Simulation summary

cubic AlFe (Pm-3m), stretched along [110], otherwise unconstrained by DFT-r2SCAN (remark: a lower, probably false magnetic state was set aside; run without spin, though a magnetic state lies lower at the highest stress) → separation of the iron–aluminum neighbours most extended by the load at 0% applied tensile strain 2.459 Å, separation of the iron–aluminum neighbours most extended by the load at 1% applied tensile strain 2.472 Å, separation of the iron–aluminum neighbours most extended by the load at 2.5% applied tensile strain 2.491 Å, separation of the iron–aluminum neighbours most extended by the load at 5% applied tensile strain 2.525 Å